Computed values

* MoW2HfSi4 (Pmmm, orthorhombic), under 10 GPa: r2SCAN density of states within about 0.2 eV of the Fermi level 0.508 states/eV per atom
* ordered MoS0.5Se1.5, two-dimensional structure, uniaxial ε = +0.8% along the shortest lattice translation: HSE06@PBE calculated smallest direct gap 2.092 eV
* ordered Ge0.5Si0.5C (R3m, rhombohedral), biaxially strained by +1% in the (11-20) plane: PET-OMAD-S (machine-learned potential) energy relative to the unstrained cell 3.270 meV/atom, mean in-plane stress, positive in tension 4.657 GPa
* PbCs2Se3 (C2/m, monoclinic), under 1.5 GPa: GLLB-SC calculated band gap 0.98 eV
* Bi4PO4I (C2/m, monoclinic), biaxially strained by +2% in the (010) plane: PBEsol volume 19.8 Å³/atom
* ordered ZnTe0.5Se0.5 (P-4m2, tetragonal): Stillinger-Weber (force field) volume 25.6 Å³/atom
* rock-salt CdS (Fm-3m): PBE shear modulus (Hill average) 33.97 GPa, Young's modulus (Hill average) 88.19 GPa, energy relative to the wurtzite structure 140.9 meV/atom, Poisson's ratio (Hill average) 0.298, longitudinal speed of sound in a polycrystal 4.510 km/s; vs experiment: CdS (P63mc): shear modulus 15 GPa, Young's modulus 41 GPa (polycrystal, 298 K), longitudinal speed of sound 4.47 km/s; CdS (hexagonal, P63mc): Poisson's ratio 0.38 (293 K, polycrystal average from single-crystal data)
* AlY2BN4 (Cm, monoclinic), under 5 GPa: r2SCAN volume 12.6 Å³/atom